We ran G0W0 from r2SCAN on Ta₂SiC [P6₃/mmc, No. 194] and found that its lifetime of electrons at 2 eV by G0W0 is 11.2 fs, its inelastic mean free path of electrons at 2 eV by G0W0 is 6.5 nm, its inelastic mean free path of electrons at 5 eV by G0W0 is 1.0 nm, its lifetime of holes at 2 eV by G0W0 is 9.0 fs and its inelastic mean free path of holes at 2 eV by G0W0 is 5.3 nm.

We ran G0W0 from r2SCAN on ZrSiTe [P4/nmm, No. 129] and found that its lifetime of electrons at 2 eV by G0W0 is 9.7 fs, its inelastic mean free path of electrons at 2 eV by G0W0 is 3.9 nm, its inelastic mean free path of electrons at 5 eV by G0W0 is 1.1 nm, its lifetime of holes at 2 eV by G0W0 is 10.2 fs and its inelastic mean free path of holes at 2 eV by G0W0 is 4.1 nm.